DFT results

PBE0-D3(BJ)//ωB97X-D3(BJ) predicts that the gas-phase electron–MnOF$_{2}$ collision process yielding the MnOF⁺ fragment ion, a neutral F atom and 2 free electrons (remark: not checked against measurements) has a minimum energy thermochemically required for the reaction at 0 K of 14.33 eV. r2SCAN-D4//PBE0-D3(BJ) gives the gas-phase reaction AlMe2(vinyl) → AlMe2 + vinyl (remark: not checked against measurements) a DH_298 (bond dissociation enthalpy) of 354.1 kJ mol⁻¹. DFT-r2SCAN predicts that the Σ5 (310)[001] symmetric tilt grain boundary in bcc V has a nearest-neighbour V–V spacing (minimum) of 2.32 angstrom. DFT-r2SCAN gives an O atom (bonded to 4 In at 2.14 to 2.45 Å) in amorphous indium-gallium oxide (2:1 In:Ga) (quenched structure 1, no defects) (remark: such values missed their lab check; a learned potential made the glass) a ¹⁷O quadrupolar coupling constant C_Q of -2.20 MHz and a η$_{Q}$ of 0.45. DFT-HSE06 gives Cl on O's site in Pb2ZrTiO6 (R3m) (on the 9b site with 1 Ti + 1 Zr neighbours at a mean 2.05 Å, with the pure elements as reservoirs) (remark: not checked against measurements) a defect formation enthalpy with the Fermi energy at midgap of 2.04 eV, a thermodynamically stable charge state at E$_{F}$ = E$_{VBM}$ + E$_{g}$/2 of 1 e and a charge-state +1 formation energy (E$_{F}$ at the VB maximum) of 0.07 eV. LAK on r2SCAN geometries gives β-Ga$_{2}$O$_{3}$:Ta (C2/m, [Ta] = 6.3×10²⁰ cm⁻³, on 1.67% of Ga sites) (neutral dopants periodically arranged on sites with 6-fold oxygen coordination, undoped lattice constants from r2SCAN, SOC omitted) (remark: not checked against measurements; one dopant per cell can't show mixed charge states) a number of free electrons per dopant atom of 1. RPBE on r2SCAN+rVV10 geometries predicts that a single Re adatom on free-standing monolayer h-BN with an H-terminated six-atom ring vacancy (6 rim atoms, one H each) (remark: the same calculation in r2SCAN+rVV10 missed its lab check; the path didn't fully converge) has a relative energy of the pass-through transition state (zero: adatom on pristine sheet) of 0.29 eV. r2SCAN molecular dynamics predicts that the Si PKA in trisilicon tetranitride (β-Si$_{3}$N$_{4}$ crystal structure, CN = 4 (N), 182-atom box at 0 K, knocked ca. 3° off [10$\bar{1}$0], 51° from a direct hit on a bonded neighbour, Si atom 2.8 Å downrange at a lateral offset of 1.1 Å) (remark: not checked against measurements; from the kinematics of one head-on collision with a free atom) has a threshold H ion energy for any lasting displacement damage of 256 eV, a threshold He ion energy for any lasting displacement damage of 78.3 eV, a threshold B ion energy for any lasting displacement damage of 42.6 eV, a threshold F ion energy for any lasting displacement damage of 35.5 eV, a threshold Ar ion energy for any lasting displacement damage of 35.3 eV and a threshold As ion energy for any lasting displacement damage of 43.1 eV. HSE06 on r2SCAN geometries predicts that a Zn atom (bonded to 5 O at 2.00 to 2.17 Å) in amorphous gallium-zinc oxide (1:2 Ga:Zn) (quenched structure 2, no defects) (remark: such values missed their lab check; a learned potential made the glass) has a ⁶⁷Zn quadrupole coupling C_Q (eQV_zz/h) of 26.4 MHz. scalar-relativistic r2SCAN gives the isolated neutral Cd–Te diatomic system (lowest-energy state found, separate α and β spatial orbitals) a twice the total spin projection (2S_z) at 0.8 Å of 2, a twice the total spin projection (2S_z) at 1 Å of 0.00, a twice the total spin projection (2S_z) at 1.1 Å of 0.00, a twice the total spin projection (2S_z) at 1.2 Å of 0.00, a twice the total spin projection (2S_z) at 1.3 Å of 0.00 and a twice the total spin projection (2S_z) at 1.4 Å of 0.00. r2SCAN+rVV10 predicts that the band of the antisymmetric Mo-C stretch of C bonded to Mo and O (mixed with the skeletal bend at Hf bonded to seven O; the higher in wavenumber of 2 such; 2 modes per cell) at the reacting site after the step Mo(CO)6 → Mo(CO)5* + CO on hydroxylated monoclinic HfO2(-111), with 2.3 terminal OH and 2.3 bridging OH per nm² (1.3 nm² cell) (remark: such values missed their lab check in r2SCAN+rVV10; the product may have lower forms) has a harmonic wavenumber of the lowest mode in the band of 446 1/cm and a harmonic wave number of the uppermost mode in the band of 454 1/cm. PBE0-D3(BJ)//ωB97X-D3(BJ) predicts that the SiH$_{2}$I + SiH$_{3}$I abstraction channel of the gas-phase SiH$_{2}$I$_{2}$ + SiH$_{3}$ reaction has a 298 K reaction enthalpy of -8.3 kJ mol⁻¹. DFT (LDA) gives vacancy-compensated Ba-doped Pca2₁ ZrO$_{2}$, Ba on 3.12% of cation sites and vacancies on 1.56% of O sites ((001) film, -3% biaxial strain, Zr$_{31}$BaO$_{63}$ SQS cell, single domain, axis 1 = long axis, axis 3 ∥ P (fluorite reference)) (remark: not checked against measurements; functionals disagree widely) a d$_{33}$,eff of a clamped film along the film normal of -2.80 pm/V. HSE06-D3(BJ)//r2SCAN+rVV10 with a ωB97M-V cluster correction predicts that the reaction Si2H6(g) → Si2H5* + H* (dissociative adsorption; Si2H5 goes to the Ge atom and H to the Sn atom) at the two atoms of one dimer (bare Ge and bare Sn) on otherwise H-covered Ge(001)-2×1 (2.56 nm² cell) (remark: not checked against measurements) has an adsorption energy before reaction (negative if bound) of -0.56 eV and a ΔE$_{rxn}$ from the separated reactants to the product of -1.52 eV. PBEsol + a wind-force scattering model gives the Pt solute–vacancy exchange jump into a neighboring Ag site of metallic silver (Fm$\bar{3}$m) (jump distance 2.9 Å, fractional displacement (0, 0.5, 0.5)) (remark: the same calculation in r2SCAN missed its lab check) an electron-wind coefficient K = Z*$_{wind}$ ρ for current along the jump (negative for a push along the electron flow) of -221 μΩ·cm. PBEsol on r2SCAN+rVV10 geometries gives a Pca2_1 ZrO$_{2}$ (011) slab in vacuum (12 cation layers) (polar axis [001], coverage of 3 H$_{2}$O per 38 Å² on each face, with 1 H⁺ per 38 Å² shifted from the positive face to the negative face) (remark: not checked against measurements; sensitive to the arrangement of H) a vacuum level difference between the polar faces (positive minus negative) of 0.41 eV. HSE06 (partly with r2SCAN force constants) + T-matrix and Boltzmann transport gives fluorine substituting for nitrogen in w-indium mononitride (1E20 defects/cc, defect charge +2, free-carrier scattering off) (remark: the same calculation in r2SCAN missed its lab check on dopants that give free carriers; the defect's scattering is probably a little low) an average rate of phonon scattering by defects at 0.5 THz from bond-stiffness changes alone of 0.012 ns⁻¹, an average rate of phonon scattering by defects at 1 THz from bond-stiffness changes alone of 0.27 ns⁻¹, an average rate of phonon scattering by defects at 1.5 THz from bond-stiffness changes alone of 2.6 ns⁻¹, an average rate of phonon scattering by defects at 2 THz from bond-stiffness changes alone of 38 ns⁻¹, an average rate of phonon scattering by defects at 3 THz from bond-stiffness changes alone of 61 ns⁻¹ and an average rate of phonon scattering by defects at 4 THz from bond-stiffness changes alone of 50 ns⁻¹. transition-state theory on r2SCAN+rVV10 gives the reaction MoO2Cl2 → MoOCl2* + O* at a full inhibitor layer of butanethiol (bound by BuSH → C4H9S* + ½ H2; 5.7 per nm²) on clean Ru(0001) surface (1.57 nm² surface unit cell, gas-phase pressure of 10 Pa) (remark: not checked against measurements; from a constrained structure, not a true saddle; the inhibitors move aside, over an unknown barrier; the product can fall back, so it assumes a further step that takes 1 s; the top may be a constrained point on the way into the layer; with estimated vibrations) a log10 of the net rate per site in s⁻¹ at 250 °C, ignoring competing reactions of -11.5, a log10 of the net rate per site in s⁻¹ at 400 °C, ignoring competing reactions of -9.0 and a log10 of the net rate per site in s⁻¹ at 550 °C, ignoring competing reactions of -8.2. detailed balance with unit sticking on r2SCAN+rVV10//rev-vdW-DF2 predicts that the Si$_{3}$H$_{8}$/HfSi(210) adsorption system (Si-terminated surface, crystal axes chosen so that b < c < a) (remark: the same calculation in rev-vdW-DF2 missed its lab check on binding energies; an adsorbate has partly split) has a log10(k$_{des}$/s⁻¹) at 200 °C of -8.3, a log10(k$_{des}$/s⁻¹) at 300 °C of -3.4 and a log10(k$_{des}$/s⁻¹) at 400 °C of 0.0. r2SCAN-D4//ωB97X-D3(BJ) predicts that the gas-phase dissociation SnF4(PMe3) → SnF4 + PMe3 (remark: not checked against measurements) has a bond dissociation energy (BDE) at 0 K of 1.52 eV. ωB97M-V//ωB97X-D3(BJ) predicts that the gas-phase reaction MoO2Br2 + cyclo[OSiH2OSiH2OSiH2] → MoO2(OSiH2OSiH2OSiH2Br)Br (second reactant: a molecular model of a siloxane ring of three Si; surface modeled: silica) (remark: not checked against measurements) has an enthalpy of activation at 298 K (singlet pathway, from separated reactants) of 83.9 kJ mol⁻¹. transition-state theory on optB88-vdW//r2SCAN+rVV10 predicts that bis(cyclopentadienyl)dimethylhafnium adsorbed on H/Si(100)-(2×1) at one H per dimer atom (1.18 nm² supercell) (remark: not checked against measurements) has a log10(k$_{des}$/s⁻¹) for molecular desorption at 150 °C of 10.2, a log10(k$_{des}$/s⁻¹) for molecular desorption at 250 °C of 11.6, a log10(k$_{des}$/s⁻¹) for molecular desorption at 350 °C of 12.5 and a log10(k$_{des}$/s⁻¹) for molecular desorption at 450 °C of 13.2. HSE06 on r2SCAN+rVV10 geometries gives a free-standing (010) film of 6 cation layers cut from monoclinic (P21/c) Hf0.5Zr0.5O2 (Hf and Zr in alternate planes, in-plane lattice relaxed, with areas as cut, bare) (remark: not checked against measurements; the k-mesh can miss a band edge) an IP (surface with the higher vacuum level) of 9.08 eV, an IE (lower-E$_{vac}$ face) of 9.05 eV, a depth of the conduction band minimum below the higher of the two surface vacuum levels of 3.80 eV, an electron affinity (EA) on the lower-vacuum-level side of 3.77 eV and a calculated band gap (counting any surface states) of 5.28 eV. scalar-relativistic r2SCAN gives a system of two uncharged Cu atoms in free space (lowest electronic state found, classical scattering by the repulsive part of the potential, Cu striking Cu at rest, by laboratory energy) (remark: not checked against measurements) a nuclear stopping cross-section S$_{n}$(E) at E = 200 eV of 345 eV Å², a nuclear stopping cross-section S$_{n}$(E) at E = 600 eV of 650 eV Å², a nuclear stopping cross-section S$_{n}$(E) at E = 2000 eV of 1140 eV Å² and a nuclear stopping cross-section S$_{n}$(E) at E = 6000 eV of 1770 eV Å². PBE0-D3(BJ)//ωB97X-D3(BJ) predicts that dissociative ionization of gaseous HfOF$_{2}$ into HfOF + F⁺ + 2 e⁻ by electron impact (remark: not checked against measurements) has a minimum energy thermochemically required for the reaction at 0 K of 23.58 eV. LAK on r2SCAN geometries gives a Ga atom (neighbours O at 1.83, 1.86, 1.86, 1.93 and 2.15 Å; nearest metal Zn at 2.80 Å; 2.6 Å from the defect) at interstitial H (charge +1; as a hydroxyl; nearest metals Ga at 2.6 Å, In at 2.6 Å, In at 2.6 Å, In at 3.0 Å and Zn at 3.2 Å) in a-In–Ga–Zn–O with cation ratio In:Ga:Zn = 3:1:1 (remark: such values missed their lab check; a learned potential made the glass) a C_Q(⁷¹Ga) of -19.8 MHz and a η$_{Q}$ of 0.55. rev-vdW-DF2 gives Ti5O9 (P-1) (remark: open d shells are described poorly without a U; only collinear orders in a small cell were searched) a net magnetic moment per f.u. of 0.86 μB and a maximum local magnetic moment of 0.28 μB. HSE06 on r2SCAN+rVV10 geometries gives AlN (wurtzite), B content 4.17% of cation sites ((0001) thin film, +2% epitaxial strain, one Al$_{46}$B$_{2}$N$_{48}$ SQS supercell, lowest unconstrained path found for ferroelectric switching of 48 f.u.) a calculated band gap (at the transition state) of 4.93 eV. LDA on r2SCAN+rVV10 geometries predicts that a wurtzite-type AlN(0001) capacitor with O-terminated RuO$_{2}$(101) electrodes at zero bias (8 cation layers, rutile RuO$_{2}$ strained to match the film, single-domain state) (remark: not checked against measurements; an electrode reconstructed; an interface reacted) has an E$_{⊥}$ in the film (normal to the film plane, negative if opposing P) of -7.1 MV/cm. r2SCAN + Landauer transport gives Mn substituting for Sc at the Σ5 (210)[001] symmetric tilt grain boundary in L12 Al3Sc (0.89 solute atoms per nm²) (remark: this method missed its lab check on pure metals' clean boundaries; what a magnetic solute adds depends strongly on the functional; may not be converged) a segregation-induced change in GB specific resistance of 0.16 fΩ m², a RA product of 1.70 fΩ m², an average probability of electron reflection of 49.5 % and a Landauer conductance per unit cross-sectional area of 0.2911 ×10¹⁵ S/m². DFT-PBEsol gives AlN (wurtzite), B content 25% of cation sites (fully relaxed, single Al$_{36}$B$_{12}$N$_{48}$ SQS) (remark: the same calculation in r2SCAN+rVV10 missed its lab check) a kt² of 3.1 %. r2SCAN+rVV10 predicts that a single Ti adatom on the Al(111) surface has a closest Al separation at the energetically most favourable adsorption site of 2.59 angstrom, an elevation above the unadsorbed surface's outermost atom at the energetically lowest site of 1.94 angstrom and an adatom spin moment magnitude (Hirshfeld) at the preferred adsorption site of 2.02 μB.